{"compound": "α-cristobalite SiO2(101) with 4.9 single silanols per nm²", "system": "N atom (in C7H12HfN; bonded to 2 C and Hf; accepting an H bond from O) of the adsorbed product of the step O-Hf(C5H5)(NMe2)2* + H2 → O-HfH(C5H5)(NMe2)* + HNMe2 (earlier: HfCp(NMe2)3 binds at O-H and loses NMe2 as HNMe2), coverage 0.61 per nm²", "method": "HSE06 ΔSCF on r2SCAN+rVV10 geometries", "remark": "not checked against measurements; the product may have lower forms", "N 1s CLS referenced to N bonded to 2 C and Hf in free CpHf(NMe2)3, average of 3 like atoms [eV]": 0.89}
{"compound": "clean (10-10) surface of AlN", "system": "N atom (bonded to 2 C and Hf, and to Al of the surface; one of 2 alike) of adsorbed HfCp(NMe2)3 (with a ligand detached from its metal), at a coverage of 0.59/nm²", "method": "r2SCAN ΔSCF on r2SCAN+rVV10 geometries", "remark": "not checked against measurements; partly dissociated, with a bond stretched by over 18%; at best metastable, as a reacted form is lower", "N 1s CLS referenced to N bonded to 2 C and Hf in free CpHf(NMe2)3, average of 3 like atoms [eV]": 0.86, "initial-state N 1s chemical shift relative to N bonded to 2 C and Hf in gaseous HfCp(NMe2)3, averaged over 3 such sites [eV]": 1.77, "screening part of the nitrogen 1s chemical shift, ref. N bound to 2 C and Hf in gaseous (C5H5)Hf(NMe2)3, averaged over 3 such atoms [eV]": -0.91}